Computed values

Zr6PtBi2 (P-62m); r2SCAN meta-GGA; resistivity at 300 K of a square wire 8 nm wide in r2SCAN 26.6 μΩ cm
Ti$_2$InB$_2$ (#187); r2SCAN meta-GGA; resistivity at 300 K of a square wire 8 nm wide in r2SCAN 23.6 μΩ cm
YbOs2P2 (I4/mmm); r2SCAN meta-GGA; resistivity at 300 K of a square wire 8 nm wide in r2SCAN 18.5 μΩ cm
NbW (#67); r2SCAN meta-GGA; resistivity at 300 K of a square wire 8 nm wide in r2SCAN 14.0 μΩ cm
MoGeSi (#107); r2SCAN meta-GGA; resistivity at 300 K of a square wire 8 nm wide in r2SCAN 31.9 μΩ cm
YNb7Zn2 (P4/mmm); r2SCAN meta-GGA; resistivity at 300 K of a square wire 8 nm wide in r2SCAN 61.1 μΩ cm
β-ZrSi; r2SCAN meta-GGA; resistivity at 300 K of a square wire 8 nm wide in r2SCAN 32.4 μΩ cm
cubic Laves phase MgCu$_2$; r2SCAN meta-GGA; resistivity at 300 K of a square wire 8 nm wide in r2SCAN 14.8 μΩ cm